Computed values

Formula & Symmetry & Case & Functional & Remark & Result \\
\hline
the aqueous cleavage of the Si-N bond of Si(NH2)2(OH)-N(SiH3)2 (a cluster model of silicon nitride) by HF with H3PO4 & - & 3 further explicit waters, etchant at 1 mol/L, its parts already together, associative path & r2SCAN-D4/SMD//B3LYP-D4 & this method missed its lab check & Gibbs energy of the fourth transition state relative to the separated reactants (Si-O breaks, 25 °C) -55.6 kJ/mol; Gibbs energy of the fourth intermediate relative to the separated reactants (adduct, 25 °C) -79.5 kJ/mol; Gibbs energy of the fifth transition state relative to the separated reactants (Si-O forms, 25 °C) -54.7 kJ/mol; Gibbs energy of the fifth intermediate relative to the separated reactants (adduct, 25 °C) -81.6 kJ/mol; Gibbs energy of the sixth transition state relative to the separated reactants (2 H transfers, 25 °C) -59.7 kJ/mol; Gibbs energy of the sixth intermediate relative to the separated reactants (adduct, 25 °C) -76.2 kJ/mol \\
polar o-HfO2 co-doped with cation-site Sc (6.25%) and anion-site H (3.12%) & - & zero stress, single Hf30Sc2O62H2 SQS, homogeneous polarization switching via Pbcm, O ions crossing the cation planes & r2SCAN+rVV10 & this method missed its lab check; real films switch at far lower fields & intrinsic coercive field from the path's steepest slope (forward) 16.8 MV/cm; intrinsic coercive field from the path's steepest slope (backward) 16.9 MV/cm \\
Ge & - & V_Ge-Ga_Ge pair, at the measured lattice, charge -3, atom: Ge with 1 Ga at 2.42 Å and 3 Ge at 2.44 to 2.47 Å, 2.4 Å from the defect & r2SCAN & - & Bader charge of Ge (ground state) -0.12 e; change in the Bader charge of Ge (from the perfect crystal) -0.12 e \\
otherwise hydrogen-terminated Si(001) 2x1 surface with rebonded SB-type steps & - & reaction BCl3(g) → BCl2* + Cl* (dissociative adsorption) at the two atoms of the upper terrace's last dimer (bare Si and bare Si), 4.73 nm² slab cell & transition-state theory on HSE06-D3(BJ)//r2SCAN+rVV10 with a ωB97M-V cluster correction & r2SCAN+rVV10 missed its lab check on barriers; a bare dimer is flat rather than buckled in some state; a barrierless path may exist & log10 of the rate of crossing the barrier in s⁻¹ (from the gas at 1 Torr, per free site, 400 °C) 4.3; log10 of the rate of crossing the barrier in s⁻¹ (from the gas at 1 Torr, per free site, 600 °C) 3.9; log10 of the rate of crossing the barrier in s⁻¹ (from the gas at 1 Torr, per free site, 800 °C) 3.7; log10 of the rate of crossing the barrier in s⁻¹ (from the gas at 1 Torr, per free site, 1000 °C) 3.6 \\
amorphous HfO2 with 6.7 OH per nm² & - & surface O atom (bonded to H and Hf, and to Zn of the adsorbate; donating an H bond to O; 0.1 Å below the adsorbate-free surface's top heavy atom) beside the adsorbed product of the step O-H* + ZnEt2 → O-ZnEt* + C2H6, coverage 0.84 per nm² & r2SCAN+rVV10 & one small patch, and a learned potential made the glass; the product may have lower forms & bond length O-H 0.98 Å; bond length O-Hf 2.10 Å; bond length O-Zn (to the adsorbate) 2.00 Å; hydrogen-bond length from H to its acceptor (donated to O) 1.86 Å \\
Al(CH3)3 adsorbed on Al/Ir-terminated IrAl(110) precovered with 2.9 PF3 per nm² & - & 1.02 nm² cell & RPBE//rev-vdW-DF2 & the same calculation in rev-vdW-DF2 missed its lab check on clean surfaces; a bond is so stretched that an adsorbate may be little more than its pieces; an adsorbed state may be short-lived & adsorption energy (negative if bound) 0.19 eV; change in adsorption energy from the clean surface (positive if weaker) 0.96 eV \\
ordered Hf0.5Zr0.5O2 & P-1 & Ba_Hf, atomically ordered alloy, each species in equilibrium with its pure elemental phase & rev-vdW-DF2 with HSE06 band edges & not converged with the cell's size; not checked against measurements & formation energy with Fermi level in mid gap 6.12 eV; most stable charge with Fermi level in mid gap -2 e \\
isolated TiO2(101) slab of 6 cation layers cleaved from bulk anatase (I41/amd) & - & dopants in the surface cation layer: 1 Si for Ti in a bare 2×1 cell of 39 Å² & r2SCAN+rVV10 & not checked against measurements & solution energy (taking up α-cristobalite and giving off rutile TiO2) 0.940 eV per Si; change on doping in the vacuum-level step (face near the dopants minus far face) 0.19 eV \\
CH3CHC(ads) → CH2CHC(ads) + H(ads) on C54-TiSi2(131) (Si/Ti termination, a < b < c) & - & - & optB88-vdW//rev-vdW-DF2 & the same calculation in rev-vdW-DF2 missed its lab check & activation barrier from the adsorbed reactant 0.39 eV \\
adsorbate-free Al (111) facet & - & C atom (in C6H5CoO; bonded to O and Co) of the adsorbed product of the step CoCp(CO)2 → Co(C5H5)(CO)* + CO*, adsorption density 0.91 nm⁻² & r2SCAN on r2SCAN+rVV10 geometries & the product may have lower forms & Bader charge of C (ground state) 0.75 e; Bader charge of C (with the core hole, counting its charge) 0.04 e; adsorbate's gain of Bader electrons with the core hole (which overstates the charge transfer) 0.86 \\
reaction RuCp2* → Ru(Cp)* + (Cp)* on Al-terminated RuAl(100) precovered with 3.1 CH3CH(CH2)CH3 per nm² & - & simulation cell of 1.61 nm² in the surface plane & rev-vdW-DF2 & DFT didn't follow the whole path & Ru-C distance in the transition state (breaking bond) 3.01 Å; magnitude of the transition state's imaginary frequency (rigid slab) 67 cm-1; net Bader charge on the adsorbate in the transition state -0.35 e; zero-point correction to the forward barrier -0.09 eV \\
gas-phase dissociation Sc(NH2)(NEtMe)2 → Sc(NH2)(NEtMe) + NEtMe & - & - & PBE0-D3(BJ)//ωB97X-D3(BJ) & not checked against measurements & bond dissociation energy at 0 K 3.56 eV \\
hydroxylated anatase TiO2 (001) facet with 4.7 singly coordinated OH groups per nm² & - & N atom (in C8H24N4Ta; bonded to 2 C and Ta; one of 4 alike) of the adsorbed product of the step O-H* + Ta(NMe2)5 → O-Ta(NMe2)4* + HNMe2, adsorption density 0.78 nm⁻² & r2SCAN ΔSCF on r2SCAN+rVV10 geometries & its lab check passed, but had no case like this; the real surface's full reconstruction is left out; the product may have lower forms & core-level N 1s binding energy (from the vacuum level of the adsorbate-free surface, calibrated to one measured line) 403.66 eV \\
amorphous In-Ga-Zn oxide (In:Ga:Zn = 2:3:1) & - & Ga atom (bonded to 5 O; 2.64 Å from the defect) at an O vacancy holding two H (charge +2; as one H on metal and a hydroxyl; the missing O was bonded to 2 In and 2 Ga; nearest metals Ga at 1.9 Å, Ga at 2.4 Å, In at 2.5 Å, In at 3.0 Å and In at 3.4 Å) & r2SCAN & not checked against measurements; a learned potential made the glass; without the cell's charged background, about 0.2 eV higher per unit of positive charge; with the core hole its sign may differ & initial-state Ga 1s binding-energy shift (relative to its element's mean in the defect-free film) 0.52 eV; initial-state Ga 1s binding-energy shift (relative to the same atom without the defect) 0.24 eV \\
the reactant complex of the gas-phase ligand exchange Mo((CH3)3CN)2Cl2 + Al(CH3)3 → Mo((CH3)3CN)2(CH3)Cl + Al(CH3)2Cl & - & singlet & PBE0-D3(BJ)//ωB97X-D3(BJ) & not checked against measurements & enthalpy at 298 K relative to the separated reactants -84.4 kJ/mol \\
amorphous Na2Si2O5 & - & reaction Na-O + NH3 → Na-NH2 + H-O of one molecule with one Na-O bond, at one 2.2 Å bond picked for a low transition state and for a low product, with the attacked Na bonded to 3 O, and the leaving O to 1 Si and 2 Na at angles of 87° and 145° to the bond & r2SCAN+rVV10 & this method missed its lab check on reaction energies; a learned potential made the glass; other bonds change too; the search is unsure in glasses with a metal; includes a lasting rearrangement of the glass & free energy of reaction (each gas at 1 bar, 25 °C) 0.72 eV; free energy of reaction (each gas at 1 bar, 400 °C) 1.27 eV; free energy of reaction (each gas at 1 bar, 900 °C) 1.96 eV \\
S vacancy in the near-interface region of amorphous HfO2 on a single WS2 layer & - & located in the single layer of WS2, 1.5 Å off interface #1 & TASK & one site in one model; shallow levels aren't counted & stable charge with the Fermi level at the VBM of monolayer WS2 0.00 e; stable charge with the Fermi level at the CBM of monolayer WS2 -1 e \\
Mo & Im-3m & randomly placed Ta atoms on Mo sites, 6.0 per 100 lattice sites, atoms at rest, averaged over directions & PBEsol + Kubo-Greenwood & spin-orbit coupling, which is left out, would probably raise it & residual resistivity 2.5 μΩ cm; residual resistivity per defect concentration 0.42 μΩ cm per % of sites \\
hydroxylated α-Al2O3(0001) slab carrying 15.3 bridging OH groups per square nanometer of surface & - & C atom (in a molecule with no bond to the surface; bonded to 3 C and Ru; one of 3 alike) of intact adsorbed (2,4-dimethylpentadienyl)(ethylcyclopentadienyl)ruthenium, adsorption density 0.73 nm⁻² & r2SCAN ΔSCF on r2SCAN+rVV10 geometries & its lab check passed, but had no case like this & core-level C 1s binding energy (from the vacuum level of the adsorbate-free surface, calibrated to one measured line) 289.40 eV \\
β-Si3N4 (0001) facet functionalized with NH2 at 6.0/nm² and NH at 6.0/nm² & - & O atom (in C2CoNO3; bonded to N) of the adsorbed product of the step Co(CO)3(NO) → Co(CO)2(NO)* + CO, adsorption density 0.67 nm⁻² & PBEsol ΔSCF on r2SCAN+rVV10 geometries & its lab check passed, but had no case like this; the product may have lower forms; less sure, as electrons probably drifted into a level that the hole pulls down & core-level O 1s binding energy (from the vacuum level of the adsorbate-free surface, calibrated to one measured line) 537.17 eV \\
tungsten on the silicon site near the SiO2/Si3N4 interface & - & layer: amorphous SiO2, distance from interface 2: 1.2 Å, bonded atoms: 1 N + 3 O & HSE06 & one site in one model; shallow levels aren't counted; includes a wider rearrangement of the stack & stable charge with the Fermi level at the VBM of amorphous Si3N4 1 e; stable charge with the Fermi level at the CBM of amorphous Si3N4 -2 e \\
amorphous In-Ga-Zn oxide (In:Ga:Zn = 1:3:6) & - & Ga atom (bonded to 4 O; 3.81 Å from the defect) at interstitial H (charge -1; as a hydroxyl; nearest metals Ga at 2.5 Å, Zn at 2.7 Å, Ga at 2.8 Å, Zn at 2.9 Å and In at 2.9 Å) & r2SCAN & such values missed their lab check; a learned potential made the glass; metals trap two of the electrons, and in HSE06 such forms are almost never as stable as charge +1; includes a lasting rearrangement of the glass & quadrupole coupling C_Q of ⁷¹Ga 12.3 MHz; field-gradient asymmetry η 0.35 \\
6-layer stack of BN in Ab Ca Ab Bc Ca Ab stacking & - & stacking listed bottom to top, anions in uppercase & LDA & not checked against measurements & mean electrostatic potential at layer 2's atoms minus layer 1's (from the bottom) -126.4 mV; mean electrostatic potential at layer 3's atoms minus layer 2's (from the bottom) 142.6 mV; mean electrostatic potential at layer 4's atoms minus layer 3's (from the bottom) 147.7 mV; mean electrostatic potential at layer 5's atoms minus layer 4's (from the bottom) 147.8 mV; mean electrostatic potential at layer 6's atoms minus layer 5's (from the bottom) 131.4 mV \\
silver at the (11-22)[1-100] symmetric tilt grain boundary in hcp ruthenium & - & solute at its minimum-energy site, area per solute 0.95 nm² & r2SCAN & - & shortest Ag-Ru distance from the solute 2.67 Å; Bader charge of the Ag solute -0.11 e; Voronoi volume of the Ag solute 15.0 Å³ \\